Simulation summary

## SiO2(101) (α-cristobalite, 4.9 single silanols/nm²), band of the bend of OH bonded to Si (mixed with the motion of the slab's own bonds; Si-O stretch of OH bonded to Si; the higher in wavenumber of 2 such; 4 modes per cell) at the reacting site before the step O-H* + Hf(OMe)4 → O-Hf(OMe)3* + MeOH, A_cell = 1.6 nm²
r2SCAN+rVV10 results
contribution of the assigned motion to the band: 67 %